First-principles data

tetragonal Ti2TaRh3 (space group P4/mmm, no. 123), neutral Ti-on-Rh antisite (next to 4 Rh and 8 Ti), 24 atoms/cell | r2SCAN | mean outward shift of the defect site's first shell of neighbours 0.013 Å | largest shift of a host atom 0.095 Å